DFT results

With DFT-PBEsol, we obtain for HfSnPt2S8 in C2/m, #12 (C2/m order with 67% unlike pairs) an atomic volume of 21.0 Å³ per atom.
Calculations on In2TiN3 in Cmmm, #65 with DFT-r2SCAN yield an atomic volume of 11.8 Å³ per atom.
In the lab, unstrained Cu2CdGeSe4 (α, stannite type, I-42m) shows a band gap of 1.2 eV. With r2SCAN0, we obtain for stannite Cu2CdGeSe4 in I-42m (-4.5% biaxial strain in the (100) plane, other dimensions held) a computed bandgap of 1.98 eV.
With PET-MAD-S 1.6 (machine-learned potential), we obtain for SrPdF6 in R-3m, #166 an elastic tensor component C44 of 32.81 GPa, a Poisson's ratio (Voigt–Reuss–Hill average) of 0.332, a v_L (polycrystal) of 4.433 km/s, a shear sound speed (polycrystalline) of 2.225 km/s and a Debye temperature Θ_D from the average sound velocity of 315.3 K.
With DFT-HSE06, we obtain for K2MgZrSe3S in C2/m, #12 (C2/m order with 50% unlike pairs) an atomic volume of 25.5 Å³ per atom.
Calculations on YGaGe in P63/mmc, #194 with WC yield a density of states within about 0.2 eV of the Fermi energy of 0.316 states/eV per atom.
Calculations on RaAs2O6 in P-31m, #162 (+2.4% uniaxial strain along [1-100], other dimensions held) with DFT-HSE06 (remark: doubtful) yield a hole eff. mass (directional harmonic avg.) of 2.006 mₑ.
With DFT-r2SCAN, we obtain for MgCd4S2Se3 in R3m, #160 an atomic volume of 26.9 Å³ per atom.
With DFT-PBEsol, we obtain for CdY in Pm-3m, #221 (remark: without LO-TO splitting) a highest Γ-point phonon frequency of 129 cm^-1.
Calculations on Sr3SiSe in Imma, #74 with DFT-r2SCAN yield a computed lowest direct bandgap of 0.770 eV.
With DFT (LDA), we obtain for Au6InAl in P4/mmm (on the lattice of Pt6InAl) a computed bandgap of 0.00 eV.
With MACE-MPA-0 (machine-learned potential), we obtain for A15 V3Ir (+2.4% biaxial strain in the (110) plane) an E_strained − E_unstrained of 16.64 meV/atom and a mean in-plane stress (negative in compression) of 7.910 GPa.
With r2SCAN+rVV10, we obtain for Si3N in Cmmm, #65 an atomic volume of 32.8 Å³ per atom.
Calculations on BaCa3Mg4Bi4H4 in I4mm with WC (remark: doubtful: the gap is so narrow that the bands may be crossed or inverted) yield a computed bandgap of 0.13 eV.
With DFT-r2SCAN, we obtain for In2CoNiSn2 in R3m, #160 a ΔH_f of -0.08 eV/atom.
Calculations on BaCuO2 in Cmmm (+0.8% uniaxial strain along [010]) with BEEF-vdW yield an atomic volume of 16.1 Å³ per atom.
Calculations on Ag2TlFeS4 in I-4, #82 (on the lattice of Ag2TlInS4) with OFR2 yield a magnetic moment of 0.58 μ_B/atom.
With LAK, we obtain for Co2AuSn4 in R-3m, #166 (at 2.5 GPa) a density of states within about 0.2 eV of the Fermi energy of 0.453 states/eV per atom.
In the lab, unstrained CdTe (zinc blende, F-43m) shows a band gap of 1.5 eV. With HSE06+D3(BJ), we obtain for CdTe in Pnma, #62 (on the lattice of HgTe) a computed bandgap of 1.69 eV.
Calculations on Hf3Zr2CrN6 in P2/m, #10 (-1% uniaxial strain along [100]) with DFT-PBEsol yield a distance from nitrogen to the furthest atom in its first coordination sphere of 2.303 Å and an average lateral strain of 0.333 %.
Calculations on tetragonal SrSnO3 with AM05 yield a ΔH_f of -2.32 eV/atom.
With vdW-DF2, we obtain for Ge3SSe5 in P31m, #157 a computed bandgap of 0.00 eV.
With LAK, we obtain for Ti3Ta3Si4 in Amm2, #38 a density of states within about 0.2 eV of the Fermi energy of 0.305 states/eV per atom.
With DFT-r2SCAN, we obtain for ordered Zr0.5Ti2.5S4 in Cmmm, #65 (+3% uniaxial strain along [001], other dimensions held) a ⟨d_NN⟩ of 2.471 Å, a minimum first-shell distance around Ti of 2.436 Å and a distance from titanium to the furthest atom in its first coordination sphere of 2.535 Å.
Calculations on Rh4Co5Ni in P-6m2, #187 with DFT-PBEsol yield a lattice parameter a of 2.587 Å, a length of lattice vector c of 20.46 Å, a crystallographic density D_x of 10.71 g/cm³, a ⟨d_NN⟩ of 2.479 Å, a minimum first-shell distance around Ni of 2.436 Å and a distance from nickel to the furthest atom in its first coordination sphere of 2.587 Å.
Calculations on Ba3CaLa2N4 in Pm, #6 with BEEF-vdW yield a density of states within about 0.2 eV of the Fermi energy of 0.346 states/eV per atom.
With DFT (LDA), we obtain for Zn3Al4Ga in R-3m a density of states within about 0.2 eV of the Fermi energy of 0.346 states/eV per atom.
With DFT-HSE06, we obtain for Mg2Sc2O5 in P63/mmc, #194 an atomic volume of 12.2 Å³ per atom.
With rev-vdW-DF2, we obtain for BPH5Br in Cmc21 (remark: doubtful) a hole eff. mass (directional harmonic avg.) of 3.444 mₑ.
Calculations on ordered GeS0.6Te0.4 in Immm, #71 with DFT (LDA) yield an atomic volume of 21.3 Å³ per atom.
As measured, PbZrO3 (Pbam) has a refractive index of 2.18 (at 589 nm, middle principal value). Calculations on PbZrO3 in R-3c, #167 with TASK yield a strong-absorption onset (α = 10 μm⁻¹) of 4.581 eV, a R at 589 nm of 15.42 %, a real refractive index (589 nm) of 2.293, an extinction coefficient k at 589 nm of 0.000, a real refractive index (193 nm) of 2.900 and an extinction coefficient k at 193 nm of 1.541.
With SevenNet-l3i5 (machine-learned potential), we obtain for Fe4Ni in I4/m, #87 an atomic volume of 11.7 Å³ per atom.